{"formula": "free-standing ZrO2 slab (parent phase: polar orthorhombic Pca21, orientation: (111), cation layers: 6)", "case": "polar axis: c, cell: 1×2 (92 Å²), adsorbates per cell: 2 OH⁻ on the positive face and 2 H⁺ on the negative, doping per cell: 1 Si_Zr, dopant position: outermost cation layer of the positive face", "xc": "PBEsol on r²SCAN+rVV10 geometries", "remark": "not checked against measurements; includes a lasting rearrangement of the host; sensitive to the arrangement of H", "vacuum-level step change ΔΔE_vac (doped minus undoped, positive minus negative side of the polarisation) [eV]": -0.15}
{"formula": "M-phase (P21/c) ZrO2 (-111) film with 6 layers of metal ions and vacuum on both sides", "case": "2 H2O adsorbed on each face and 2 Y for Zr with 1 V_O, all per 44 Å² cell, dopants in the first cation plane at a face", "xc": "r²SCAN on r²SCAN+rVV10 geometries", "remark": "not checked against measurements; sensitive to the arrangement of H", "doping-induced change in the vacuum level difference (dopant-side surface minus opposite surface) [eV]": -1.46}
{"formula": "M-phase (P21/c) HfO2 (-111) film with 6 layers of metal ions and vacuum on both sides", "case": "with 2 H2O taken up on each face, doped with 1 Ti for Hf per 44 Å² cell, dopants in the outermost cation layer", "xc": "r²SCAN+rVV10", "remark": "not checked against measurements; sensitive to the arrangement of H", "doping-induced change in the vacuum level difference (dopant-side surface minus opposite surface) [eV]": 0.15}
{"formula": "a free-standing (001) film of 6 cation layers cut from polar orthorhombic (Pca21) ZrO2", "case": "polar axis c, 1×2 cell, with 2 × (OH⁻ added on the positive face and H⁺ added on the negative face), doped with 1 Be for Zr and 1 O vacancy per 53 Å² cell, dopants in the outermost cation layer at the polarization's negative face", "xc": "PBEsol on r²SCAN+rVV10 geometries", "remark": "not checked against measurements; sensitive to the arrangement of H", "vacuum-level step change ΔΔE_vac (doped minus undoped, positive minus negative side of the polarisation) [eV]": -0.30}
{"formula": "free-standing Hf0.5Zr0.5O2 slab (parent phase: polar orthorhombic Pca21, orientation: (100), cation layers: 6)", "case": "polar direction c, Hf and Zr on alternate planes, 1×2 cell, adsorbate-free, 2 Dy on the Hf sublattice with 1 O vacancy per 51 Å² cell, dopants in the innermost layers", "xc": "LDA on r²SCAN+rVV10 geometries", "remark": "not checked against measurements; the doped film is only metastable; includes a rearrangement of a face; its sign can depend on which middle layer the dopants took", "doping-induced shift in the vacuum-level offset (high-E_vac side minus low-E_vac side, as assigned before doping) [eV]": -0.38}
{"formula": "(0001)-cut slab of B4 (wurtzite, P63mc) ZnO with 7 cationic layers and vacuum on both sides", "case": "2×2 cell, with 2 × (OH⁻ added on the positive face and H⁺ added on the negative face), doped with 1 In for Zn and 1 N for O per 36 Å² cell, dopants in the outermost cation layer at the polarization's positive face", "xc": "LDA on r²SCAN+rVV10 geometries", "remark": "not checked against measurements; sensitive to the arrangement of H", "vacuum-level step change ΔΔE_vac (doped minus undoped, positive minus negative side of the polarisation) [eV]": 1.27}
{"formula": "free-standing HfO2 slab (parent phase: polar orthorhombic Pca21, orientation: (111), cation layers: 6)", "case": "c-polarized, +P face with 1 extra OH⁻ and −P face with 1 extra H⁺, doped 2 Gd for Hf with 1 O vacancy per 45 Å² cell, dopants at the −P surface", "xc": "PBEsol on r²SCAN+rVV10 geometries", "remark": "not checked against measurements; includes a lasting rearrangement of the host; sensitive to the arrangement of H", "vacuum-level step change ΔΔE_vac (doped minus undoped, positive minus negative side of the polarisation) [eV]": 0.95}